Calculated properties

We ran DFT (r2SCAN) on NaBaVO4 (sodium barium orthovanadate) [No. 63] and found that its average net Bader charge per Na atom is 0.90 e, its average net Bader charge per Ba atom is 1.64 e, its average net Bader charge per V atom is 2.23 e and its average net Bader charge per O atom is -1.19 e. We ran DFT (r2SCAN) on Ac2MgIrO6 [No. 14] and found that its plasma frequency is 0.46 eV, its Fermi velocity v_F (rms) is 0.98 ×10⁵ m/s, its interconnect figure of merit ρλ is 241 ×10⁻¹⁶ Ω m², its smallest principal plasma frequency is 0.43 eV, its largest principal plasma frequency is 0.49 eV and its figure of merit ρλ along the optimal transport axis is 205 ×10⁻¹⁶ Ω m². When La4Zn3Sn [No. 166] is calculated with DFT (r2SCAN), the imaginary part of the interband dielectric function at 3 eV is 9.9 and the imaginary part of the interband dielectric function at 5 eV is 7.1. We ran hybrid DFT (HSE06) on CsCu2PdCl8 [No. 12] and found that its largest magnitude of the magnetisation integrated over one Cu-centred atomic sphere is 0.60 μ_B and its largest magnitude of the magnetisation integrated over one Pd-centred atomic sphere is 0.46 μ_B. We ran DFT (r2SCAN) on LiCuPa2S5 [No. 36] and found that its Cu–S nearest-neighbor distance is 2.24 Å, its Li–S nearest-neighbor distance is 2.50 Å and its Pa–S nearest-neighbor distance is 2.79 Å. When Li4MnSi2S7 [Cc] is calculated with r2SCAN shifted to the HSE06 gap, the refractive index (589 nm, 22° from c) is 2.08, the refractive index along the b axis at 589 nm is 2.10 and the RI at 589 nm (vibration direction 27° from a) is 2.11. When Sr3Zn2Al4 [No. 12] is calculated with DFT (r2SCAN), the V_zz(Zn) is 4.90 ×10²¹ V/m², the Zn quadrupolar asymmetry parameter η_Q is 0.33, the magnitude of C_Q(Zn) is 14.5 MHz and the highest-frequency Zn NQR line is 4.25 MHz. We ran r2SCAN+rVV10 on Au2Bi3 [No. 194] and found that its G is 9.2 GPa, its Young's modulus E is 26.5 GPa, its Poisson's ratio ν is 0.45, its ρ_calc is 12.6 g/cc, its bulk modulus is 80.6 GPa and its A_U is 1.3. We ran DFT (r2SCAN) on Y2Mo4O15 [No. 14] and found that its elastic stiffness constant C44 is 39.6 GPa, its elastic stiffness constant C55 is 25.0 GPa, its elastic stiffness constant C66 is 33.4 GPa, its elastic stiffness constant C15 is -10.5 GPa, its elastic stiffness constant C25 is -6.7 GPa and its elastic stiffness constant C35 is -4.9 GPa. When In4SiS4 [No. 9] is calculated with r2SCAN+rVV10 shifted to the HSE06 gap, the refractive index along the b axis at 589 nm is 3.13, the refractive index (589 nm, 8° from c) is 3.74 and the refractive index n for 589 nm light polarised nearly normal to the b–c plane is 3.88. We ran DFT (r2SCAN) on InO(OH) (indium oxyhydroxide) [No. 31] and found that its average net Bader charge per In atom is 1.98 e, its average net Bader charge per O atom is -1.30 e and its average net Bader charge per H atom is 0.63 e. When C6H7Cl2N [No. 2] is calculated with r2SCAN+rVV10, the E(VB) − E(VB−1) is 0.12 eV. When ErTmAg2Te4 [No. 35] is calculated with r2SCAN+rVV10, the density of states effective mass for electrons is 0.83 m_0, the effective DOS N_c (T = 300 K) is 1.9e+19 cm⁻³, the energy distance from the lowest conduction band to the next is 0.05 eV, the hole effective mass m_p* is 0.42 m_0, the hole density-of-states effective mass is 0.41 m_0 and the effective density of states in the valence band at 300 K is 6.7e+18 cm⁻³. We ran DFT (r2SCAN) on Y5SbP4 [R-3m] and found that its Y–P nearest-neighbor distance is 2.82 Å and its Y–Sb nearest-neighbor distance is 3.08 Å. When stibivanite (VSb2O5) [No. 15] is calculated with r2SCAN+U, the magnitude of C_Q(Sb) is 489 MHz and the highest-frequency Sb NQR line is 145 MHz. We ran DFT (r2SCAN) on Sr3Nb4O12 [No. 204] and found that its plasma frequency is 3.69 eV, its Fermi velocity v_F (rms) is 5.96 ×10⁵ m/s and its interconnect figure of merit ρλ is 21.6 ×10⁻¹⁶ Ω m². We ran DFT (r2SCAN) on MgIn5Ga [P4/mmm] and found that its L* is 95, its a* is -1, its b* coordinate in CIELAB colour space is 1 and its chroma (C*_ab) is 1. When La3Pd4As4 [No. 71] is calculated with DFT (r2SCAN), the average net Bader charge per La atom is 1.62 e, the average net Bader charge per Pd atom is -0.54 e and the average net Bader charge per As atom is -0.68 e. When Ni4Pt [No. 87] is calculated with DFT (r2SCAN), the smallest nickel–nickel separation d_min is 2.47 Å and the Ni–Pt nearest-neighbor distance is 2.55 Å. We ran r2SCAN+rVV10 on SrSn4Se5 [No. 71] and found that its linear pressure coefficient of E_g is -64.3 meV/GPa, its calculated bandgap volume deformation potential α_V is 3.42 eV, its calculated slope of the minimum direct gap vs. ln(V/V_0) is 2.68 eV and its bulk modulus is 53.1 GPa. We ran DFT (r2SCAN) on HfAgAu2 [No. 59] and found that its E_form is -0.40 eV per atom. When LaRu2AsN [No. 63] is calculated with DFT (r2SCAN), the density of electronic states at ε_F is 0.48 per eV per atom. When LaNiSn2 [Cmcm] is calculated with DFT (r2SCAN), the per-atom electron population of the occupied Sn(5s) states is 1.4, the DOS-weighted average of E − E_F over occupied Sn 5s states is -7.75 eV, the per-atom electron population of the occupied Sn(5p) states is 2.8 and the DOS-weighted average of E − E_F over occupied Sn 5p states is -2.88 eV. When Na3Sn2Cl7 [No. 36] is calculated with r2SCAN+rVV10, the V_zz(Sn) is -6.80 ×10²¹ V/m² and the Sn quadrupolar asymmetry parameter η_Q is 0.23.